Relaxed structures from a DFT study of Si on Ga's site at the P core of the 90° Shockley partial in GaP (F-43m)

They can include metastable forms and reference structures, such as a clean host or a free molecule. Learned potentials proposed many of the starting structures, and made any amorphous part.

The defect in the dipole's cell (Ga287P288Si, charge +1), relaxed in r2SCAN:
576
Lattice="18.8726 -18.9398 0.0166 21.1277 18.9398 -0.0294 0 0 15.4207" pbc="T T T"
P 15.07 -13.013 0.012
Ga 17.299 -12.227 0.019
P 10.569 -9.852 0.017
P 17.273 -9.858 0.015
Ga 19.485 -9.051 0.009
P 19.55 -6.699 0.014
P 26.159 -6.718 0.003
Ga 28.379 -5.964 0.021
Ga 8.263 -5.871 0.016
Ga 15.093 -5.89 0.009
Ga 21.78 -5.905 0.011
P 28.439 -3.596 0.016
P 34.83 -3.649 -0.008
P 8.174 -3.512 0.013
P 21.902 -3.545 0.002
Ga 3.653 -2.754 0.013
Ga 24.134 -2.75 -0.005
P 17.84 -0.416 -0.005
Ga 1.047 0.396 0.015
Ga 7.59 0.392 0.049
P 34.078 2.715 0.004
P 20.34 2.757 -0.005
P 13.814 2.885 -0.008
Ga 16.006 3.603 0
Ga 22.579 3.563 -0.007
Ga 36.303 3.562 -0.011
P 16.075 5.946 0.007
P 22.686 5.922 -0.002
P 29.435 5.87 0.033
Ga 18.28 6.719 -0.001
Ga 24.925 6.706 0.002
Ga 31.68 6.695 0
P 11.667 9.047 -0.009
P 18.296 9.072 0.004
P 24.958 9.072 -0.001
Ga 13.877 9.808 0.027
Ga 20.505 9.866 -0.005
Ga 27.193 9.869 0.01
P 20.464 12.227 -0.009
P 27.165 12.238 -0.006
Ga 16.048 12.941 -0.006
Ga 22.678 13.02 -0.012
P 22.564 15.381 -0.022
Ga 18.121 16.147 -0.021
P 3.293 -0.399 0.067
Ga 29.418 3.48 0.088
P 13.85 12.155 0.069
Ga 30.66 -2.895 0.224
Ga 13.388 0.588 0.232
P 31.261 -0.6 0.749
Ga 11.163 0.584 1.293
P 33.327 -0.601 1.641
P 11.773 -3.424 1.787
P 10.552 2.83 1.825
P 16.319 -16.171 1.935
Ga 18.537 -15.374 1.94
P 18.425 -13.013 1.938
P 25.035 -12.979 1.912
Ga 13.91 -12.25 1.941
Ga 20.64 -12.224 1.933
P 13.91 -9.863 1.934
P 20.611 -9.861 1.919
P 27.207 -9.861 1.912
Ga 16.148 -9.062 1.946
Ga 22.825 -9.064 1.93
Ga 29.433 -9.144 1.927
Ga 9.444 -9.02 1.95
P 29.43 -6.808 1.936
P 16.195 -6.692 1.942
P 22.861 -6.709 1.931
P 9.451 -6.625 1.938
Ga 18.438 -5.906 1.943
Ga 25.079 -5.934 1.928
Ga 11.708 -5.808 1.874
P 25.171 -3.573 1.923
P 4.822 -3.526 1.948
P 18.575 -3.547 1.939
Ga 33.749 -2.925 1.933
Ga 27.385 -2.821 1.937
Ga 14.123 -2.692 1.903
Ga 20.823 -2.743 1.927
P 27.71 -0.461 1.868
P 21.15 -0.393 1.906
Ga 16.838 0.39 1.949
Ga 23.414 0.41 1.857
Ga 37.749 0.408 1.893
P 4.065 2.773 1.918
P 17.046 2.754 1.925
P 23.702 2.761 1.91
Ga 32.837 3.437 1.932
Ga 25.981 3.527 1.918
Ga 6.238 3.612 1.888
Ga 19.259 3.554 1.926
Ga 12.716 3.668 1.898
P 32.793 5.841 1.919
P 19.363 5.915 1.927
P 26.058 5.9 1.924
P 12.763 5.995 1.926
Ga 8.366 6.739 1.872
Ga 14.98 6.711 1.934
Ga 21.582 6.716 1.926
P 21.615 9.079 1.925
P 28.34 9.071 1.937
Ga 17.187 9.841 1.933
Ga 23.841 9.874 1.925
P 17.147 12.195 1.932
P 23.811 12.24 1.919
Ga 19.345 12.999 1.92
Ga 26.04 13.048 1.924
P 19.23 15.36 1.906
Ga 21.423 16.167 1.904
P 21.101 18.53 1.905
Ga 31.627 -6.06 2.04
Ga 7.054 -2.68 1.979
P 14.639 -0.381 1.976
Ga 4.443 0.411 1.977
Ga 28.313 6.68 1.964
P 14.983 9.055 1.951
P 6.729 -0.324 2.099
P 30.491 2.658 2.067
P 31.586 -3.72 2.173
Ga 29.862 0.367 2.378
P 11.317 -0.347 3.521
Ga 26.605 0.388 3.746
Ga 34.296 0.386 3.715
Ga 26.113 -9.112 3.848
P 12.813 -6.628 3.833
Ga 24.123 -2.762 3.846
Ga 10.755 -2.638 3.768
P 24.398 -0.406 3.82
P 36.591 -0.416 3.76
Ga 1.068 0.402 3.84
P 34.048 2.737 3.838
P 13.745 2.763 3.813
P 7.277 2.892 3.837
Ga 15.954 3.537 3.849
Ga 22.593 3.56 3.843
Ga 36.295 3.55 3.825
Ga 9.476 3.656 3.768
P 22.699 5.925 3.848
P 9.462 5.997 3.795
Ga 11.669 6.741 3.849
Ga 24.939 6.717 3.85
P 24.981 9.092 3.849
P 20.456 12.215 3.847
P 27.22 12.294 3.846
Ga 22.669 13.011 3.844
P 22.55 15.372 3.833
Ga 18.121 16.166 3.825
P 19.645 -16.175 3.864
Ga 21.85 -15.375 3.868
P 15.065 -13.024 3.862
P 21.741 -13.016 3.861
Ga 17.297 -12.23 3.861
Ga 23.946 -12.228 3.855
P 10.56 -9.862 3.873
P 17.278 -9.865 3.86
P 23.902 -9.875 3.856
Ga 19.503 -9.072 3.858
Ga 12.79 -9.019 3.853
P 26.118 -6.772 3.854
P 19.552 -6.712 3.857
Ga 28.339 -6.09 3.863
Ga 15.076 -5.865 3.865
Ga 21.775 -5.91 3.854
Ga 8.336 -5.765 3.872
P 28.331 -3.769 3.851
P 21.897 -3.552 3.85
P 34.837 -3.624 3.877
P 15.181 -3.499 3.873
P 8.357 -3.353 3.874
Ga 3.631 -2.761 3.864
Ga 17.471 -2.735 3.864
P 3.296 -0.4 3.862
P 17.834 -0.391 3.913
Ga 13.528 0.387 3.887
Ga 20.088 0.405 3.865
P 27.077 2.718 3.871
P 20.353 2.761 3.85
P 16.047 5.899 3.859
P 29.428 5.862 3.919
Ga 18.258 6.69 3.854
Ga 31.678 6.682 3.856
P 18.285 9.049 3.855
P 11.657 9.077 3.857
Ga 13.88 9.798 3.885
Ga 20.495 9.853 3.852
Ga 27.222 9.906 3.858
P 13.866 12.136 3.926
Ga 16.047 12.957 3.865
Ga 29.402 3.473 3.985
Ga 30.447 -2.923 4.103
Ga 7.725 0.583 4.097
P 29.88 -0.614 4.646
Ga 9.945 0.578 5.161
P 27.805 -0.604 5.513
P 33.418 -0.467 5.691
Ga 37.725 0.398 5.699
P 10.52 2.824 5.678
Ga 12.723 3.573 5.747
Ga 8.37 6.732 5.739
P 21.113 18.54 5.733
P 16.298 -16.179 5.784
Ga 18.523 -15.385 5.789
P 18.417 -13.021 5.789
P 25.034 -12.978 5.796
Ga 13.944 -12.212 5.788
Ga 20.634 -12.231 5.79
P 20.604 -9.868 5.801
P 27.209 -9.862 5.78
P 13.926 -9.839 5.778
Ga 16.161 -9.053 5.777
Ga 22.818 -9.073 5.782
Ga 29.429 -9.122 5.804
Ga 9.445 -9.024 5.803
P 29.429 -6.784 5.811
P 16.207 -6.691 5.779
P 22.848 -6.72 5.782
P 9.45 -6.63 5.798
Ga 25.066 -5.959 5.781
Ga 18.447 -5.907 5.775
Ga 11.704 -5.811 5.779
P 4.799 -3.552 5.784
P 18.585 -3.552 5.779
P 25.137 -3.607 5.781
P 11.76 -3.422 5.778
Ga 27.347 -2.912 5.762
Ga 33.731 -2.834 5.789
Ga 7.017 -2.694 5.782
Ga 14.081 -2.672 5.822
Ga 20.83 -2.748 5.778
P 21.16 -0.399 5.786
Ga 4.288 0.403 5.822
Ga 16.686 0.398 5.836
Ga 23.39 0.42 5.766
P 4.059 2.776 5.786
P 17.027 2.751 5.784
P 23.685 2.77 5.779
Ga 19.252 3.543 5.776
Ga 32.919 3.544 5.804
Ga 6.241 3.612 5.788
Ga 25.949 3.555 5.774
P 12.751 5.929 5.762
P 19.359 5.908 5.78
P 26.048 5.92 5.785
P 32.842 5.912 5.781
Ga 14.963 6.688 5.788
Ga 21.581 6.706 5.776
Ga 28.3 6.704 5.821
P 14.977 9.038 5.807
P 21.613 9.069 5.777
P 28.335 9.086 5.794
Ga 17.184 9.825 5.783
Ga 23.839 9.862 5.776
P 17.153 12.178 5.782
P 23.803 12.226 5.769
Ga 19.344 13.004 5.772
Ga 26.029 13.029 5.768
P 19.23 15.369 5.757
Ga 21.425 16.174 5.759
Ga 31.636 -6.048 5.866
P 6.476 -0.378 5.855
P 14.389 -0.324 5.943
P 30.686 2.704 5.927
P 31.603 -3.706 5.95
Ga 31.284 0.409 6.232
P 9.793 -0.37 7.369
Ga 10.399 -2.661 7.614
P 24.551 -0.405 7.632
Ga 26.857 0.392 7.583
Ga 34.533 0.372 7.571
Ga 9.494 3.625 7.623
P 19.638 -16.176 7.718
Ga 21.84 -15.372 7.728
P 15.07 -13.013 7.719
P 21.741 -12.996 7.727
Ga 17.299 -12.227 7.713
Ga 23.945 -12.191 7.714
P 10.569 -9.852 7.735
P 17.273 -9.858 7.71
P 23.901 -9.839 7.72
Ga 19.485 -9.052 7.713
Ga 26.129 -9.072 7.709
Ga 12.811 -9.043 7.713
P 12.841 -6.667 7.688
P 19.55 -6.699 7.708
P 26.159 -6.718 7.711
Ga 28.379 -5.964 7.731
Ga 8.263 -5.871 7.726
Ga 15.093 -5.891 7.702
Ga 21.78 -5.905 7.705
P 28.439 -3.596 7.727
P 34.83 -3.649 7.703
P 8.174 -3.512 7.722
P 15.229 -3.536 7.707
P 21.902 -3.546 7.709
Ga 3.653 -2.754 7.723
Ga 17.5 -2.764 7.715
Ga 24.133 -2.75 7.702
P 17.84 -0.416 7.715
P 36.736 -0.423 7.659
Ga 1.047 0.395 7.724
Ga 20.068 0.402 7.696
P 27.115 2.737 7.676
P 34.078 2.715 7.714
P 7.332 2.777 7.692
P 20.34 2.757 7.708
P 13.814 2.885 7.701
Ga 16.006 3.603 7.71
Ga 22.579 3.563 7.704
Ga 36.303 3.562 7.696
P 16.075 5.946 7.716
P 22.686 5.922 7.709
P 29.436 5.869 7.745
P 9.462 5.967 7.658
Ga 11.674 6.708 7.688
Ga 18.28 6.719 7.709
Ga 24.925 6.706 7.713
Ga 31.68 6.694 7.712
P 11.667 9.047 7.699
P 18.296 9.072 7.713
P 24.958 9.072 7.709
Ga 13.877 9.808 7.736
Ga 20.505 9.866 7.705
Ga 27.193 9.869 7.721
P 20.464 12.227 7.701
P 27.165 12.238 7.704
Ga 16.048 12.941 7.704
Ga 22.678 13.02 7.698
P 22.564 15.381 7.688
Ga 18.121 16.147 7.689
P 3.293 -0.399 7.777
Ga 7.589 0.392 7.757
Ga 29.418 3.48 7.799
P 13.85 12.155 7.779
Ga 30.66 -2.895 7.935
Ga 13.388 0.587 7.942
P 31.262 -0.6 8.46
Ga 11.163 0.583 9.002
P 33.327 -0.598 9.353
P 11.771 -3.422 9.498
P 10.553 2.829 9.534
P 16.32 -16.169 9.644
Ga 18.539 -15.383 9.648
P 18.424 -13.018 9.639
P 25.043 -12.984 9.622
Ga 13.917 -12.248 9.648
P 27.218 -9.863 9.624
Ga 29.442 -9.143 9.638
Ga 16.168 -9.048 9.629
P 29.432 -6.808 9.646
P 16.189 -6.687 9.649
P 22.863 -6.705 9.633
P 9.45 -6.625 9.649
Ga 18.432 -5.929 9.625
Ga 25.087 -5.932 9.636
Ga 11.707 -5.806 9.582
P 25.17 -3.573 9.631
Ga 33.75 -2.923 9.644
Ga 20.824 -2.75 9.634
Ga 27.386 -2.82 9.648
Ga 14.12 -2.691 9.612
P 27.71 -0.46 9.578
P 21.149 -0.399 9.619
Ga 23.413 0.406 9.568
Ga 37.75 0.408 9.603
P 4.071 2.764 9.63
P 17.045 2.756 9.638
P 23.701 2.759 9.621
Ga 32.84 3.439 9.643
Ga 25.98 3.526 9.629
Ga 6.243 3.607 9.599
Ga 19.258 3.554 9.638
Ga 12.717 3.668 9.607
P 32.799 5.845 9.631
P 19.362 5.915 9.637
P 26.058 5.899 9.635
P 12.764 5.995 9.634
Ga 8.372 6.737 9.583
Ga 14.981 6.712 9.643
Ga 21.581 6.716 9.637
P 21.614 9.079 9.635
P 28.339 9.07 9.649
Ga 17.188 9.841 9.642
Ga 23.84 9.874 9.635
P 17.148 12.196 9.642
P 23.811 12.24 9.629
Ga 19.345 12.999 9.63
Ga 26.039 13.048 9.634
P 19.231 15.36 9.617
Ga 21.424 16.166 9.613
P 21.101 18.529 9.615
Ga 20.635 -12.24 9.664
P 13.93 -9.861 9.654
P 20.58 -9.837 9.701
Ga 22.839 -9.053 9.661
Ga 9.443 -9.02 9.663
Ga 31.629 -6.059 9.75
P 18.58 -3.567 9.659
P 4.822 -3.527 9.658
Ga 7.055 -2.682 9.689
P 14.638 -0.381 9.688
Ga 4.445 0.404 9.688
Ga 16.836 0.393 9.663
Ga 28.313 6.68 9.675
P 14.984 9.056 9.66
P 6.731 -0.326 9.808
P 30.494 2.659 9.778
P 31.587 -3.719 9.883
Ga 29.862 0.368 10.089
P 11.316 -0.347 11.231
Ga 34.3 0.392 11.426
P 12.812 -6.626 11.544
Ga 10.753 -2.638 11.478
P 24.394 -0.414 11.53
P 36.592 -0.415 11.47
Ga 1.069 0.397 11.55
Ga 26.602 0.384 11.457
P 34.057 2.747 11.548
P 13.744 2.764 11.524
P 7.282 2.888 11.547
Ga 36.307 3.56 11.535
Ga 9.48 3.653 11.478
P 9.468 5.994 11.505
P 22.55 15.371 11.543
Ga 18.122 16.167 11.536
P 19.647 -16.178 11.575
Ga 21.855 -15.391 11.578
P 15.082 -13.004 11.572
P 21.752 -13.027 11.572
Ga 17.328 -12.243 11.572
Ga 23.96 -12.238 11.565
P 10.566 -9.86 11.583
P 23.917 -9.882 11.566
P 17.353 -9.837 11.57
Si 19.513 -9.074 11.569
Ga 26.13 -9.111 11.558
Ga 12.796 -9.016 11.564
P 19.545 -6.787 11.568
P 26.121 -6.772 11.565
Ga 28.343 -6.089 11.573
Ga 15.071 -5.861 11.576
Ga 21.797 -5.933 11.565
Ga 8.335 -5.765 11.582
P 28.331 -3.768 11.562
P 21.886 -3.571 11.561
P 34.838 -3.622 11.587
P 15.179 -3.497 11.584
P 8.357 -3.353 11.585
Ga 3.632 -2.765 11.575
Ga 24.119 -2.773 11.556
Ga 17.47 -2.741 11.574
P 3.296 -0.405 11.572
P 17.833 -0.397 11.624
Ga 13.526 0.388 11.597
Ga 20.087 0.402 11.575
P 27.077 2.715 11.582
P 20.352 2.758 11.561
Ga 15.952 3.541 11.559
Ga 22.592 3.558 11.553
P 16.046 5.902 11.569
P 22.698 5.924 11.558
P 29.43 5.863 11.629
Ga 11.674 6.741 11.56
Ga 18.258 6.691 11.564
Ga 24.938 6.716 11.56
Ga 31.681 6.683 11.566
P 18.285 9.05 11.566
P 11.664 9.077 11.567
P 24.979 9.091 11.559
Ga 13.886 9.799 11.596
Ga 20.494 9.853 11.563
Ga 27.219 9.906 11.568
P 13.868 12.137 11.636
P 20.456 12.215 11.557
P 27.219 12.294 11.557
Ga 16.048 12.958 11.576
Ga 22.669 13.01 11.554
Ga 29.403 3.473 11.696
Ga 30.447 -2.922 11.813
Ga 7.726 0.579 11.808
P 29.879 -0.613 12.357
Ga 9.946 0.577 12.873
P 27.805 -0.604 13.224
P 20.573 -9.843 13.44
P 33.419 -0.464 13.399
Ga 37.726 0.398 13.409
P 10.521 2.822 13.39
Ga 8.377 6.729 13.448
P 21.113 18.54 13.444
P 16.299 -16.177 13.496
Ga 18.526 -15.394 13.502
P 18.416 -13.026 13.509
P 25.042 -12.983 13.507
Ga 13.951 -12.21 13.502
Ga 20.629 -12.247 13.48
P 27.22 -9.864 13.487
P 13.947 -9.837 13.478
Ga 22.832 -9.062 13.472
Ga 29.438 -9.122 13.514
Ga 9.442 -9.024 13.51
Ga 16.182 -9.039 13.515
P 29.431 -6.784 13.522
P 16.201 -6.686 13.492
P 22.852 -6.716 13.501
P 9.449 -6.63 13.508
Ga 25.075 -5.957 13.494
Ga 18.441 -5.929 13.513
Ga 11.703 -5.809 13.491
P 4.799 -3.553 13.495
P 18.59 -3.571 13.479
P 25.136 -3.607 13.493
P 11.758 -3.421 13.488
Ga 27.347 -2.912 13.472
Ga 20.832 -2.755 13.492
Ga 33.732 -2.832 13.499
Ga 7.017 -2.696 13.493
Ga 14.079 -2.672 13.534
P 21.16 -0.405 13.495
Ga 4.289 0.396 13.531
Ga 16.683 0.401 13.543
Ga 23.39 0.417 13.476
P 4.064 2.768 13.495
P 17.025 2.753 13.492
P 23.685 2.768 13.488
Ga 19.252 3.544 13.485
Ga 32.923 3.547 13.515
Ga 6.246 3.607 13.497
Ga 12.724 3.573 13.459
Ga 25.948 3.554 13.484
P 12.752 5.929 13.474
P 19.358 5.908 13.49
P 26.047 5.919 13.495
P 32.848 5.915 13.49
Ga 14.963 6.689 13.499
Ga 21.58 6.706 13.486
Ga 28.299 6.704 13.53
P 14.978 9.038 13.52
P 21.612 9.069 13.488
P 28.334 9.086 13.503
Ga 17.185 9.825 13.494
Ga 23.838 9.862 13.486
P 17.153 12.178 13.492
P 23.803 12.226 13.48
Ga 19.345 13.004 13.483
Ga 26.029 13.028 13.479
P 19.23 15.369 13.468
Ga 21.426 16.174 13.47
Ga 31.638 -6.047 13.576
P 6.478 -0.381 13.566
P 30.689 2.706 13.636
P 31.605 -3.704 13.66
P 14.387 -0.323 13.652
Ga 31.285 0.411 13.942
P 9.793 -0.371 15.082
Ga 10.399 -2.662 15.327
P 24.551 -0.405 15.343
Ga 26.857 0.392 15.294
Ga 34.533 0.372 15.282
Ga 9.494 3.625 15.334
P 19.638 -16.176 15.432
Ga 21.84 -15.372 15.426
P 21.741 -12.996 15.419
Ga 23.945 -12.191 15.417
P 23.902 -9.839 15.412
Ga 26.129 -9.072 15.406
Ga 12.812 -9.043 15.417
P 12.841 -6.667 15.397
P 15.229 -3.536 15.415
Ga 17.501 -2.764 15.416
P 36.736 -0.423 15.369
Ga 20.068 0.402 15.404
P 27.115 2.738 15.386
P 7.332 2.777 15.405
P 9.462 5.967 15.371
Ga 11.674 6.708 15.399
